Simulation summary

| crystal | system | method | remark | result |
|---|---|---|---|---|
| α-cristobalite SiO2(101) with 4.9 single silanols per nm² | reaction O-H* + Si(OEt)4 → O-Si(OEt)3* + EtOH (first ligand exchange), 1.63 nm² cell | r2SCAN+rVV10 | this method missed its lab check on barriers | activation barrier (from the adsorbed state) 1.29 eV; transition-state energy (relative to the separated reactants) -0.02 eV; reverse barrier (from the adsorbed products) 1.42 eV |
| Si(111) with a monolayer of H (one on each outermost Si atom) | etch step (*Si)GeBr3 + HCl(g) → *SiH + GeBr3Cl(g) (HCl breaking the last Ge-Si back bond), 1.15 nm² supercell | RPBE//r2SCAN+rVV10 | r2SCAN+rVV10 missed its lab check on barriers | activation barrier (from the adsorbed state) 2.50 eV; transition-state energy (relative to the separated reactants) 2.53 eV; reverse barrier (from the adsorbed products) 2.88 eV; overall barrier (largest rise from any state to a later one, desorption included) 2.53 eV |